Calculated properties

DFT (PBEsol) predicts that nitrogen on the germanium site (N_{Ge}) in SiGe in P-6m2 (under +0.8% of biaxial strain in the (0001) plane, 1 in 18) (remark: doubtful) has a total magnetic moment per cell of 0.477 μ_B and a max. atomic spin moment m_s of 0.079 μ_B. mBJ predicts that indium on the chromium site (In_{Cr}) in Li₂Cr₃TeO₈ in R-3m (1 in 6) has a total magnetic moment per cell of 13 μ_B and a max. atomic spin moment m_s of 2.702 μ_B.